Simulation summary

4H-SiC, Li incorporated on the C sublattice, 4H phase, k site of the C sublattice, net charge -1, off-center relaxation of Li to a vacancy–interstitial-type geometry, N_def = 1 x 10^20 cm^-3, no phonon scattering by free electrons or holes; r2SCAN + T-matrix and Boltzmann transport (remark: this method missed its lab check on dopants that give free carriers); mean inverse phonon lifetime at 2 THz from the defect mass difference alone 0.0023 ns⁻¹; mean inverse phonon lifetime at 3 THz from the defect mass difference alone 0.011 ns⁻¹; mean inverse phonon lifetime at 4 THz from the defect mass difference alone 0.036 ns⁻¹; mean inverse phonon lifetime at 6 THz from the defect mass difference alone 0.19 ns⁻¹; mean inverse phonon lifetime at 8 THz from the defect mass difference alone 0.71 ns⁻¹; mean inverse phonon lifetime at 12 THz from the defect mass difference alone 1.4 ns⁻¹